{"compound": "KHg", "space_group": "P1̄, triclinic", "system": "biaxially strained by +3% in the (001) plane", "method": "DFT (PBEsol)", "maximum distance from K to its first-shell neighbors [Å]": 4.356, "strain perpendicular to the (001) plane [%]": -2.285}
{"compound": "K₂TaVO₆", "space_group": "Amm2, orthorhombic", "method": "DFT (PBEsol)", "maximum distance from K to its first-shell neighbors [Å]": 2.852}